Relaxed structures from a DFT study of interstitial O at the As core of the 30° Shockley partial in GaAs (F-43m)

They can include metastable forms and reference structures, such as a clean host or a free molecule. Learned potentials proposed many of the starting structures, and made any amorphous part.

The defect in the dipole's cell (As288Ga288O), relaxed in r2SCAN:
577
Lattice="21.4436 -19.6645 0.9696 20.3312 19.6645 -0.8532 0 0 16.0337" pbc="T T T"
As 12.496 9.404 -0.359
Ga 28.728 10.248 -0.292
As 17.194 6.129 -0.187
As 24.154 6.126 -0.154
Ga 19.513 6.937 -0.154
Ga 26.46 6.946 -0.207
As 19.489 9.393 -0.165
As 26.431 9.399 -0.212
Ga 14.828 10.211 -0.233
Ga 21.805 10.208 -0.159
As 14.854 12.673 -0.203
Ga 24.121 13.487 -0.152
Ga 17.251 3.673 -0.123
Ga 24.219 3.672 -0.1
As 21.81 12.664 -0.122
Ga 17.184 13.483 -0.13
As 24.155 15.941 -0.072
As 17.247 15.94 -0.038
Ga 19.576 16.772 -0.01
As 12.838 -0.428 0.094
Ga 12.94 -2.882 0.237
Ga 26.864 -2.862 0.236
As 29.298 -6.941 0.404
Ga 10.711 -6.195 0.429
As 10.682 -3.772 0.426
As 31.644 -3.588 0.397
Ga 31.626 -6.072 0.497
As 8.394 -6.982 0.589
Ga 6.128 -2.882 0.728
Ga 33.999 -2.811 0.866
As 6.211 -0.428 0.974
Ga 3.953 0.419 0.992
As 41.189 -0.428 1.141
Ga 38.911 0.412 1.189
As 4.231 2.873 1.226
As 34.164 -0.37 1.296
Ga 6.602 3.66 1.315
As 6.649 6.127 1.396
Ga 34.491 3.747 1.51
As 34.531 6.188 1.536
Ga 8.993 6.921 1.562
Ga 11.331 10.25 1.619
As 9.425 -0.565 1.736
As 11.415 2.791 1.696
As 32.192 2.994 1.679
As 13.687 6.123 1.721
Ga 29.911 7.007 1.67
As 29.892 9.445 1.687
Ga 13.724 3.66 1.795
Ga 27.682 3.682 1.85
As 27.624 6.139 1.789
Ga 16.012 6.938 1.802
As 16 9.398 1.784
As 22.963 9.39 1.841
Ga 18.324 10.209 1.837
Ga 25.272 10.209 1.802
As 25.266 12.659 1.835
As 18.43 2.854 1.902
As 25.384 2.856 1.908
Ga 20.742 3.666 1.915
As 20.68 6.121 1.858
Ga 22.991 6.936 1.851
As 18.34 12.668 1.876
Ga 20.661 13.486 1.893
As 23.223 -0.423 2.039
As 30.044 -0.41 1.954
Ga 18.552 0.402 2.041
Ga 25.522 0.401 2.005
As 20.715 15.944 1.984
Ga 23.035 16.777 1.962
As 16.25 -0.415 2.064
Ga 11.602 0.346 2.081
As 18.728 -16.789 2.221
Ga 21.044 -15.959 2.191
As 21.046 -3.689 2.178
Ga 16.387 -2.867 2.187
Ga 23.359 -2.877 2.187
As 21.113 -13.504 2.265
Ga 16.504 -12.67 2.315
Ga 23.436 -12.688 2.28
As 16.508 -10.22 2.328
As 23.458 -10.231 2.299
Ga 18.817 -9.408 2.29
Ga 25.785 -9.424 2.345
As 18.794 -6.955 2.262
As 25.774 -6.964 2.31
Ga 14.147 -6.14 2.324
Ga 21.106 -6.143 2.253
As 14.09 -3.689 2.257
As 28.055 -3.683 2.284
Ga 30.374 -2.824 2.322
Ga 11.873 -9.413 2.441
As 11.848 -6.968 2.443
Ga 28.099 -6.141 2.381
Ga 9.525 -2.863 2.426
Ga 32.169 0.654 2.385
As 30.454 -10.264 2.488
As 32.794 -6.937 2.538
Ga 7.239 -6.182 2.616
As 7.255 -3.748 2.689
Ga 35.134 -6.154 2.76
As 35.189 -3.695 2.85
Ga 37.544 -2.894 2.944
As 2.838 -0.422 2.998
Ga 7.577 0.377 2.964
Ga 0.554 0.417 3.058
As 37.782 -0.441 3.175
Ga 35.501 0.365 3.268
As 7.788 2.827 3.333
As 35.618 2.853 3.467
Ga 10.162 3.587 3.617
As 10.167 6.074 3.602
Ga 33.381 6.999 3.554
Ga 31.086 3.852 3.692
As 31.052 6.266 3.678
Ga 12.493 6.928 3.699
As 12.497 9.405 3.651
Ga 28.738 10.232 3.715
As 14.926 2.848 3.835
As 28.843 2.862 3.842
As 17.19 6.123 3.822
Ga 26.465 6.952 3.799
As 19.489 9.392 3.842
As 26.433 9.402 3.795
Ga 14.827 10.217 3.776
Ga 21.806 10.209 3.849
As 14.848 12.681 3.808
As 21.918 2.851 3.928
Ga 17.246 3.666 3.887
Ga 24.22 3.67 3.906
As 24.16 6.125 3.852
Ga 19.509 6.935 3.855
As 21.816 12.666 3.887
Ga 17.18 13.486 3.883
Ga 24.131 13.488 3.858
As 24.176 15.944 3.942
As 19.762 -0.42 4.036
Ga 22.057 0.398 4.028
Ga 28.915 0.38 3.977
As 17.238 15.944 3.982
Ga 19.568 16.774 4.001
As 12.752 -0.44 4.137
As 26.631 -0.424 4.053
Ga 15.057 0.398 4.056
As 22.191 -16.786 4.19
Ga 17.58 -15.965 4.24
Ga 24.528 -15.964 4.205
As 17.572 -3.69 4.187
As 24.536 -3.697 4.216
Ga 19.874 -2.872 4.168
As 17.646 -13.507 4.305
As 24.595 -13.505 4.287
Ga 19.958 -12.687 4.275
As 19.973 -10.23 4.294
Ga 15.35 -9.407 4.339
Ga 22.291 -9.417 4.298
As 15.325 -6.96 4.312
As 22.273 -6.961 4.269
Ga 24.594 -6.153 4.298
Ga 17.63 -6.142 4.263
Ga 12.93 -2.884 4.27
Ga 26.853 -2.87 4.252
Ga 26.933 -12.7 4.358
As 13.047 -10.23 4.414
As 26.959 -10.234 4.365
As 29.301 -6.939 4.412
As 31.659 -3.587 4.401
Ga 29.293 -9.415 4.467
Ga 10.68 -6.141 4.457
Ga 31.63 -6.071 4.503
As 10.635 -3.684 4.451
As 8.388 -6.99 4.601
Ga 6.164 -2.899 4.737
Ga 34.037 -2.849 4.859
As 6.352 -0.44 4.937
Ga 32.248 0.651 4.868
Ga 4.06 0.412 4.993
As 41.167 -0.426 5.159
Ga 38.874 0.412 5.226
As 4.252 2.871 5.234
As 34.367 -0.435 5.29
Ga 6.611 3.669 5.323
As 6.653 6.132 5.403
Ga 34.511 3.753 5.485
As 34.538 6.192 5.538
As 32.227 2.976 5.642
Ga 8.995 6.922 5.572
Ga 11.33 10.251 5.628
As 11.39 2.785 5.708
As 13.68 6.112 5.732
Ga 29.905 7.01 5.71
As 29.892 9.445 5.711
Ga 13.721 3.645 5.806
Ga 27.673 3.685 5.828
As 27.619 6.141 5.797
Ga 16.008 6.932 5.811
As 15.998 9.393 5.79
As 22.962 9.389 5.849
Ga 18.324 10.205 5.844
Ga 25.271 10.204 5.812
As 30.238 -0.354 5.95
As 18.442 2.855 5.906
As 25.377 2.855 5.917
Ga 20.75 3.669 5.921
As 20.684 6.123 5.864
Ga 22.994 6.936 5.855
As 18.343 12.663 5.881
As 25.261 12.652 5.851
Ga 20.663 13.485 5.899
As 16.323 -0.425 6.023
Ga 18.605 0.404 6.021
Ga 25.484 0.4 6.041
As 20.719 15.942 5.986
Ga 23.038 16.78 5.965
As 23.196 -0.426 6.061
As 18.721 -16.789 6.233
Ga 21.042 -15.962 6.203
As 14.126 -3.717 6.247
As 21.042 -3.69 6.189
Ga 16.413 -2.876 6.184
Ga 23.353 -2.878 6.197
Ga 11.645 0.368 6.19
As 21.112 -13.505 6.275
Ga 16.508 -12.666 6.319
Ga 23.437 -12.689 6.291
As 16.508 -10.218 6.337
As 23.46 -10.23 6.308
Ga 18.817 -9.407 6.299
As 18.792 -6.955 6.273
As 25.782 -6.957 6.32
Ga 14.165 -6.164 6.322
Ga 21.104 -6.143 6.263
As 28.077 -3.663 6.289
Ga 30.402 -2.787 6.321
Ga 11.883 -9.447 6.427
Ga 25.789 -9.421 6.359
As 11.872 -7.014 6.406
Ga 28.109 -6.127 6.388
As 30.455 -10.263 6.498
As 32.79 -6.936 6.548
Ga 7.234 -6.199 6.631
Ga 9.543 -3.021 6.564
As 7.232 -3.767 6.726
Ga 35.129 -6.152 6.778
As 35.173 -3.692 6.884
Ga 37.522 -2.881 6.961
As 2.88 -0.423 6.981
Ga 0.592 0.415 7.039
As 9.552 -0.63 7.142
Ga 7.34 0.383 7.066
As 37.696 -0.42 7.214
Ga 35.401 0.445 7.346
As 7.77 2.819 7.342
As 35.598 2.902 7.486
Ga 10.162 3.578 7.647
As 10.161 6.067 7.612
Ga 33.378 6.986 7.563
Ga 31.086 3.73 7.68
As 31.072 6.18 7.678
Ga 12.489 6.925 7.708
As 12.495 9.402 7.657
Ga 28.727 10.236 7.728
As 14.954 2.851 7.84
As 28.814 2.884 7.841
As 17.199 6.131 7.829
Ga 26.46 6.941 7.81
As 26.43 9.393 7.806
Ga 14.828 10.21 7.783
As 14.853 12.672 7.813
Ga 28.997 0.439 7.914
As 21.918 2.85 7.939
Ga 17.263 3.678 7.89
Ga 24.221 3.671 7.916
As 24.154 6.124 7.862
Ga 19.517 6.94 7.862
As 19.491 9.394 7.852
Ga 21.806 10.208 7.858
As 21.809 12.663 7.897
Ga 17.183 13.482 7.885
Ga 24.12 13.486 7.87
As 26.698 -0.412 8.031
Ga 15.231 0.41 8.026
As 17.245 15.94 7.977
As 24.148 15.936 7.955
Ga 19.573 16.773 8.002
As 12.995 -0.461 8.08
As 19.743 -0.419 8.06
Ga 22.038 0.397 8.051
As 22.2 -16.787 8.195
Ga 24.538 -15.97 8.216
As 17.571 -3.69 8.202
As 24.543 -3.689 8.222
Ga 19.872 -2.871 8.18
Ga 17.579 -15.958 8.253
As 17.642 -13.501 8.315
As 24.6 -13.511 8.294
Ga 19.956 -12.685 8.283
As 19.974 -10.227 8.302
Ga 22.292 -9.414 8.305
As 15.322 -6.966 8.328
As 22.276 -6.957 8.276
Ga 17.626 -6.143 8.275
Ga 24.598 -6.147 8.305
Ga 12.986 -2.92 8.258
Ga 26.862 -2.862 8.253
Ga 26.94 -12.714 8.375
As 13.038 -10.236 8.429
As 26.96 -10.244 8.377
Ga 15.345 -9.416 8.351
As 29.297 -6.94 8.422
As 10.761 -3.907 8.442
As 31.643 -3.587 8.413
Ga 29.29 -9.416 8.476
Ga 10.737 -6.306 8.452
Ga 31.625 -6.071 8.514
As 8.395 -6.997 8.612
Ga 6.112 -2.862 8.751
Ga 33.998 -2.811 8.882
Ga 3.994 0.401 9.044
As 6.254 -0.435 9.094
As 41.194 -0.428 9.134
Ga 38.913 0.414 9.193
As 34.162 -0.369 9.309
As 4.24 2.861 9.255
Ga 6.616 3.627 9.352
As 6.656 6.104 9.423
Ga 34.49 3.748 9.528
As 9.629 -0.616 9.631
As 34.53 6.189 9.557
Ga 8.993 6.919 9.583
Ga 11.33 10.25 9.635
As 11.44 2.793 9.705
As 32.191 2.994 9.696
As 13.694 6.127 9.735
Ga 29.91 7 9.688
As 29.895 9.436 9.706
Ga 13.745 3.666 9.807
As 27.623 6.135 9.806
Ga 16.018 6.942 9.818
As 16.001 9.4 9.8
Ga 25.277 10.213 9.819
As 18.441 2.857 9.918
As 25.383 2.855 9.926
Ga 20.749 3.671 9.931
Ga 27.68 3.68 9.868
As 20.685 6.125 9.874
Ga 22.996 6.94 9.867
As 22.967 9.394 9.858
Ga 18.325 10.21 9.853
As 18.337 12.667 9.892
As 25.276 12.664 9.853
Ga 20.656 13.484 9.91
As 30.042 -0.41 9.971
Ga 11.791 0.36 10.019
Ga 25.52 0.401 10.025
As 20.701 15.941 10.001
Ga 23.016 16.777 9.979
As 16.313 -0.419 10.079
As 23.22 -0.422 10.061
Ga 18.597 0.406 10.06
As 18.728 -16.788 10.236
Ga 21.043 -15.96 10.206
As 21.046 -3.687 10.198
Ga 16.416 -2.872 10.203
Ga 23.358 -2.875 10.205
As 21.112 -13.504 10.28
Ga 16.502 -12.67 10.333
Ga 23.435 -12.689 10.294
As 16.507 -10.22 10.349
As 23.456 -10.23 10.315
Ga 18.816 -9.407 10.308
As 18.793 -6.954 10.282
As 25.773 -6.964 10.328
Ga 14.166 -6.16 10.34
Ga 21.105 -6.142 10.271
As 14.128 -3.71 10.277
As 28.053 -3.682 10.301
Ga 30.373 -2.823 10.339
Ga 25.784 -9.424 10.365
Ga 28.097 -6.14 10.399
Ga 9.585 -2.961 10.37
Ga 32.168 0.654 10.401
As 30.453 -10.265 10.505
Ga 11.888 -9.457 10.462
As 11.88 -7.027 10.463
As 32.793 -6.937 10.553
Ga 7.249 -6.164 10.637
As 7.268 -3.723 10.703
Ga 35.133 -6.154 10.775
As 35.187 -3.695 10.866
Ga 37.541 -2.893 10.959
As 2.79 -0.422 11.003
Ga 0.519 0.42 11.063
As 37.781 -0.44 11.181
Ga 7.773 0.301 11.231
Ga 35.5 0.365 11.279
As 7.839 2.789 11.357
As 35.616 2.854 11.485
Ga 10.191 3.588 11.64
As 10.179 6.075 11.613
Ga 33.382 6.996 11.581
Ga 31.086 3.85 11.711
As 31.053 6.265 11.698
Ga 12.499 6.935 11.713
As 12.499 9.409 11.666
Ga 28.739 10.233 11.731
As 17.195 6.127 11.838
Ga 26.466 6.952 11.816
As 26.435 9.402 11.812
Ga 14.828 10.22 11.792
As 14.847 12.683 11.824
As 14.94 2.854 11.851
As 21.918 2.852 11.947
As 28.843 2.862 11.86
Ga 17.256 3.671 11.901
Ga 24.22 3.67 11.924
As 24.161 6.126 11.869
Ga 19.513 6.937 11.871
As 19.49 9.393 11.859
Ga 21.806 10.208 11.865
As 21.812 12.664 11.902
Ga 17.177 13.486 11.9
Ga 24.124 13.485 11.87
Ga 15.106 0.403 12.047
Ga 28.915 0.38 11.996
As 17.231 15.944 11.999
As 24.164 15.938 11.951
Ga 19.558 16.775 12.019
As 12.821 -0.44 12.104
As 19.761 -0.417 12.073
As 26.629 -0.423 12.072
Ga 22.057 0.399 12.055
As 22.184 -16.785 12.207
Ga 24.523 -15.96 12.219
As 17.576 -3.688 12.216
As 24.534 -3.695 12.234
Ga 19.877 -2.87 12.191
Ga 17.577 -15.964 12.256
As 17.644 -13.506 12.322
As 24.593 -13.503 12.301
Ga 19.956 -12.686 12.29
As 19.971 -10.229 12.311
Ga 22.289 -9.416 12.314
As 15.328 -6.96 12.342
As 22.271 -6.959 12.287
Ga 24.593 -6.151 12.315
Ga 17.631 -6.14 12.286
Ga 12.95 -2.891 12.267
Ga 26.852 -2.869 12.27
O 9.2 -0.437 12.293
Ga 26.936 -12.709 12.375
As 26.96 -10.24 12.382
Ga 15.351 -9.408 12.362
As 29.301 -6.94 12.428
Ga 10.699 -6.173 12.447
As 10.671 -3.731 12.412
As 31.659 -3.587 12.418
As 13.05 -10.235 12.452
Ga 29.292 -9.417 12.484
Ga 31.63 -6.072 12.52
As 8.396 -6.989 12.615
Ga 6.136 -2.871 12.748
Ga 34.037 -2.849 12.876
Ga 32.251 0.65 12.885
As 6.172 -0.421 12.979
Ga 3.937 0.436 13.018
As 41.144 -0.424 13.171
Ga 38.857 0.412 13.24
As 4.242 2.881 13.249
As 34.372 -0.436 13.306
Ga 6.63 3.641 13.333
As 6.656 6.113 13.416
Ga 34.511 3.753 13.506
As 34.539 6.192 13.563
Ga 8.998 6.915 13.584
Ga 11.33 10.25 13.644
As 11.422 2.823 13.72
As 32.228 2.975 13.66
As 13.691 6.13 13.746
Ga 29.907 7.014 13.728
As 29.892 9.451 13.728
Ga 13.74 3.671 13.821
Ga 27.673 3.687 13.847
As 27.62 6.143 13.815
Ga 16.016 6.942 13.827
As 16.002 9.4 13.806
Ga 25.271 10.205 13.828
As 18.436 2.856 13.927
As 25.377 2.856 13.935
Ga 20.746 3.668 13.941
As 20.682 6.122 13.882
Ga 22.994 6.936 13.873
As 22.962 9.389 13.865
Ga 18.326 10.208 13.861
As 18.342 12.665 13.898
As 25.261 12.654 13.862
Ga 20.66 13.484 13.915
As 30.241 -0.354 13.967
As 20.712 15.941 14.002
Ga 23.028 16.777 13.975
As 9.446 -0.562 14.066
As 16.284 -0.416 14.066
As 23.194 -0.425 14.086
Ga 11.682 0.404 14.104
Ga 18.578 0.404 14.054
Ga 25.484 0.401 14.062
As 18.715 -16.789 14.249
Ga 21.034 -15.959 14.218
As 21.041 -3.689 14.212
Ga 16.401 -2.868 14.206
Ga 23.353 -2.877 14.217
As 21.109 -13.503 14.29
Ga 16.508 -12.665 14.339
Ga 23.433 -12.686 14.304
As 23.459 -10.227 14.323
Ga 18.817 -9.405 14.319
As 18.791 -6.953 14.296
As 25.782 -6.956 14.335
Ga 14.157 -6.148 14.344
Ga 21.103 -6.143 14.283
As 14.11 -3.698 14.275
As 28.078 -3.663 14.306
Ga 30.403 -2.788 14.338
As 16.508 -10.216 14.36
Ga 25.788 -9.419 14.371
As 11.86 -6.983 14.439
Ga 28.11 -6.127 14.404
As 30.455 -10.268 14.513
Ga 11.878 -9.423 14.457
Ga 9.534 -2.975 14.472
As 32.79 -6.937 14.565
Ga 7.232 -6.189 14.64
As 7.233 -3.754 14.718
Ga 35.128 -6.153 14.796
As 35.173 -3.692 14.902
Ga 37.521 -2.882 14.981
As 2.806 -0.422 15.003
Ga 7.384 0.378 15.035
Ga 0.539 0.42 15.064
As 37.697 -0.421 15.237
Ga 35.403 0.442 15.366
As 7.782 2.814 15.368
As 35.599 2.899 15.504
As 10.163 6.068 15.626
Ga 33.376 6.998 15.584
Ga 10.169 3.577 15.664
Ga 31.088 3.732 15.697
As 31.073 6.184 15.695
Ga 12.49 6.928 15.724
Ga 29.001 0.44 15.93
As 14.937 2.853 15.861
As 28.816 2.886 15.858
As 26.702 -0.412 16.047
As 21.915 2.851 15.958
As 19.726 -0.418 16.085
Ga 15.115 0.401 16.053
Ga 22.026 0.397 16.072
As 22.189 -16.784 16.209
Ga 24.527 -15.958 16.224
As 17.557 -3.684 16.225
As 24.545 -3.689 16.239
Ga 19.863 -2.871 16.2
Ga 17.578 -15.96 16.271
As 17.644 -13.502 16.332
As 24.595 -13.501 16.309
Ga 19.957 -12.685 16.301
As 19.976 -10.228 16.319
Ga 22.294 -9.415 16.322
As 15.312 -6.955 16.35
As 22.278 -6.958 16.293
Ga 17.619 -6.138 16.295
Ga 24.599 -6.147 16.321
Ga 26.937 -12.709 16.378
As 26.96 -10.24 16.388
Ga 15.341 -9.405 16.37
As 13.032 -10.219 16.454
Ga 29.292 -9.418 16.49
